crystal & symmetry & theory & remark & energy relative to the P213 structure [meV/atom] \\
\hline
FeSi & F-43m & WC & doubtful: it includes the strain energy of another functional's geometry & 1331 \\
SiO2 & I41/amd & revPBE & - & 314.2 \\
CoSi & F-43m & DFT (LDA) & doubtful: it includes the strain energy of another functional's geometry & 1114 \\